| Compound | Space group | Functional | Electron effective mass [m_e] |
|---|---|---|---|
| rhombohedral AgTl3Cs2F12 | R-3m | r2SCAN | 0.65 |